First-principles data

tetragonal (P4mm) PbTiO₃(001) sandwiched between short-circuited Pt(001) electrodes, 17 cation planes thick, ending in PbO, fcc Pt strained to fit the film, abrupt single-domain model, with La in place of all the outermost cations at its top interface, polarized toward the top interface, planes counted from the interface that the polarization points away from | r²SCAN+rVV10 (remark: not checked against measurements) | layer-projected DOS at the Fermi energy, cation layer 13: 0.0012 per eV per cation | layer-projected DOS at the Fermi energy, cation layer 14: 0.17 per eV per cation | layer-projected DOS at the Fermi energy, cation layer 15: 0.0024 per eV per cation | layer-projected DOS at the Fermi energy, cation layer 16: 0.18 per eV per cation | layer-projected DOS at the Fermi energy, cation layer 17: 0.12 per eV per cation
Pt(111)/wz-AlN(0001)/Pt(111) heterostructure under short-circuit conditions, 16 cation planes thick, fcc Pt strained to fit the film, abrupt single-domain model, planes counted from the interface that the polarization points away from | r²SCAN+rVV10 (remark: not checked against measurements; an electrode reconstructed) | layer-projected DOS at the Fermi energy, cation layer 13: 8.8e-05 per eV per cation | layer-projected DOS at the Fermi energy, cation layer 14: 0.00051 per eV per cation | layer-projected DOS at the Fermi energy, cation layer 15: 0.0049 per eV per cation | layer-projected DOS at the Fermi energy, cation layer 16: 0.0096 per eV per cation
SrRuO₃/t-BaTiO₃ (P4mm)/SrRuO₃ (001) junction with RuO₂-terminated electrodes at zero bias (short circuit), 13 cation planes thick, ending in BaO, cubic perovskite SrRuO3 strained to fit the film, abrupt single-domain model, planes counted from the interface that the polarization points away from | r²SCAN+rVV10 (remark: not checked against measurements) | layer-projected DOS at the Fermi energy, cation layer 13: 0.024 per eV per cation
tetragonal (P4mm) PbTiO₃(001) sandwiched between short-circuited V(001) electrodes, 16 cation planes thick, ending in TiO2 below and PbO above, bcc V strained to fit the film, abrupt single-domain model, polarized away from the top interface, planes counted from the interface that the polarization points away from | r²SCAN+rVV10 (remark: not checked against measurements; the electrode is strained by up to 7.9%) | layer-projected DOS at the Fermi energy, cation layer 13: 0.0066 per eV per cation | layer-projected DOS at the Fermi energy, cation layer 14: 0.65 per eV per cation | layer-projected DOS at the Fermi energy, cation layer 15: 0.013 per eV per cation | layer-projected DOS at the Fermi energy, cation layer 16: 0.45 per eV per cation
tetragonal (P4mm) PbTiO₃(001) sandwiched between short-circuited Ir(001) electrodes, 17 cation planes thick, ending in TiO2, fcc Ir strained to fit the film, abrupt single-domain model, planes counted from the interface that the polarization points away from | r²SCAN+rVV10 (remark: not checked against measurements) | layer-projected DOS at the Fermi energy, cation layer 13: 0.38 per eV per cation | layer-projected DOS at the Fermi energy, cation layer 14: 0.0059 per eV per cation | layer-projected DOS at the Fermi energy, cation layer 15: 0.60 per eV per cation | layer-projected DOS at the Fermi energy, cation layer 16: 0.034 per eV per cation | layer-projected DOS at the Fermi energy, cation layer 17: 0.13 per eV per cation
short-circuited capacitor of tetragonal P4mm KNbO₃(001) with TiN(001) electrodes, 17 cation planes thick, ending in KO, rock-salt TiN strained to fit the film, abrupt single-domain model, polarity named as it started, planes counted from the interface that the polarization points away from | r²SCAN+rVV10 (remark: not checked against measurements; the electrode is strained by up to 6.0%; the film lost most of its polarization as it relaxed) | layer-projected DOS at the Fermi energy, cation layer 13: 0.0091 per eV per cation | layer-projected DOS at the Fermi energy, cation layer 14: 0.58 per eV per cation | layer-projected DOS at the Fermi energy, cation layer 15: 0.0067 per eV per cation | layer-projected DOS at the Fermi energy, cation layer 16: 0.55 per eV per cation | layer-projected DOS at the Fermi energy, cation layer 17: 0.016 per eV per cation
tetragonal (P4mm) BaTiO₃(001) sandwiched between short-circuited Rh(001) electrodes, 17 cation planes thick, ending in BaO, fcc Rh strained to fit the film, abrupt single-domain model, planes counted from the interface that the polarization points away from | r²SCAN+rVV10 (remark: not checked against measurements) | layer-projected DOS at the Fermi energy, cation layer 13: 2.4e-06 per eV per cation | layer-projected DOS at the Fermi energy, cation layer 14: 0.00060 per eV per cation | layer-projected DOS at the Fermi energy, cation layer 15: 0.00014 per eV per cation | layer-projected DOS at the Fermi energy, cation layer 16: 0.011 per eV per cation | layer-projected DOS at the Fermi energy, cation layer 17: 0.016 per eV per cation
tetragonal (P4mm) BaTiO₃(001) sandwiched between short-circuited Ir(001) electrodes, 17 cation planes thick, ending in BaO, fcc Ir strained to fit the film, abrupt single-domain model, planes counted from the interface that the polarization points away from | r²SCAN+rVV10 (remark: not checked against measurements) | layer-projected DOS at the Fermi energy, cation layer 13: 1.7e-06 per eV per cation | layer-projected DOS at the Fermi energy, cation layer 14: 0.00034 per eV per cation | layer-projected DOS at the Fermi energy, cation layer 15: 0.00012 per eV per cation | layer-projected DOS at the Fermi energy, cation layer 16: 0.0065 per eV per cation | layer-projected DOS at the Fermi energy, cation layer 17: 0.015 per eV per cation
tetragonal (P4mm) BaTiO₃(001) sandwiched between short-circuited Pt(001) electrodes, 17 cation planes thick, ending in TiO2, at -1% biaxial strain, fcc Pt strained to fit the film, abrupt single-domain model, planes counted from the interface that the polarization points away from | r²SCAN+rVV10 (remark: not checked against measurements) | layer-projected DOS at the Fermi energy, cation layer 13: 0.10 per eV per cation | layer-projected DOS at the Fermi energy, cation layer 14: 0.0022 per eV per cation | layer-projected DOS at the Fermi energy, cation layer 15: 0.25 per eV per cation | layer-projected DOS at the Fermi energy, cation layer 16: 0.015 per eV per cation | layer-projected DOS at the Fermi energy, cation layer 17: 0.17 per eV per cation
a shorted capacitor of tetragonal (P4mm) KNbO3 (001) between Al(001) electrodes, 16 cation planes thick, ending in NbO2 below and KO above, fcc Al strained to fit the film, abrupt single-domain model, polarized toward the top interface, planes counted from the interface that the polarization points away from | r²SCAN+rVV10 (remark: not checked against measurements; an electrode reconstructed) | layer-projected DOS at the Fermi energy, cation layer 13: 0.87 per eV per cation | layer-projected DOS at the Fermi energy, cation layer 14: 0.012 per eV per cation | layer-projected DOS at the Fermi energy, cation layer 15: 0.80 per eV per cation | layer-projected DOS at the Fermi energy, cation layer 16: 0.027 per eV per cation
MFM capacitor of tetragonal (P4mm) PbTiO₃ (001) with its Rh-terminated RhAl(001) top and bottom electrodes shorted, 17 cation planes thick, ending in PbO, CsCl-type RhAl strained to fit the film, abrupt single-domain model, planes counted from the interface that the polarization points away from | r²SCAN+rVV10 (remark: not checked against measurements; the electrode is strained by up to 7.8%) | layer-projected DOS at the Fermi energy, cation layer 13: 0.00024 per eV per cation | layer-projected DOS at the Fermi energy, cation layer 14: 0.0012 per eV per cation | layer-projected DOS at the Fermi energy, cation layer 15: 0.0038 per eV per cation | layer-projected DOS at the Fermi energy, cation layer 16: 0.033 per eV per cation | layer-projected DOS at the Fermi energy, cation layer 17: 0.11 per eV per cation
tetragonal (P4mm) KNbO₃(001) sandwiched between short-circuited Ag(001) electrodes, 17 cation planes thick, ending in NbO2, fcc Ag strained to fit the film, abrupt single-domain model, polarity named as it started, planes counted from the interface that the polarization points away from | r²SCAN+rVV10 (remark: not checked against measurements; the film lost most of its polarization as it relaxed) | layer-projected DOS at the Fermi energy, cation layer 13: 0.74 per eV per cation | layer-projected DOS at the Fermi energy, cation layer 14: 0.0083 per eV per cation | layer-projected DOS at the Fermi energy, cation layer 15: 0.57 per eV per cation | layer-projected DOS at the Fermi energy, cation layer 16: 0.0076 per eV per cation | layer-projected DOS at the Fermi energy, cation layer 17: 0.57 per eV per cation